Simulation summary

PBEsol predicts that the band of the rock of CH3 bonded to Si (the lower in wavenumber of 2 such; 3 modes per cell) at the reacting site after the step O-H* + SiMe3(NC4H8) → O-SiMe2(NC4H8)* + CH4 on (101)-oriented alpha-cristobalite SiO2 with 4.9 Q3 Si-OH surface sites per nm² (1.6 nm² cell) (remark: such values missed their lab check in r2SCAN+rVV10; the product may have lower forms; less sure, as it couples to atoms that were held) has an intensity-weighted ⟨ν̃_harm⟩ of 688 cm^-1.